Simulation summary

| Compound | Case | Theory | Remark | on-site force constant of P along the softest direction [eV/Å²] | Intermediate principal on-site spring constant k_mid of phosphorus [eV/Å²] | on-site force constant of P along the stiffest direction [eV/Å²] |
|---|---|---|---|---|---|---|
| diamond-cubic Ge | P(i) center, charge state -1 | r2SCAN | rough, as its electronic state depends on the k-points; rough, as an atom is too loosely held to be harmonic; sensitive to a small gap between the defect's levels | 1.4 | 9.9 | 21.1 |